Within PET-MAD (a learned potential, unrelaxed), S for Ge in plane 1 (site 3, with 1 Ti and 3 Ge as neighbours) at a contact of amorphous Ti0.50Ge0.50 on Ge, sample 3 is found to have a segregation energy from the bulk of -1.55 eV.